[r²SCAN+rVV10] CaMgSb (P4/nmm) (remark: the magnetic order is undecided): net moment = 0.3 μB/atom
[DFT-r2SCAN] SrMg12 (I4/mmm): net moment = 0.0 μB/atom
[r²SCAN+rVV10] LiSiB (F-43m): net moment = 0.0 μB/atom
[r²SCAN+rVV10] La4Rh2Br3 (P-3m1): net moment = 0.0 μB/atom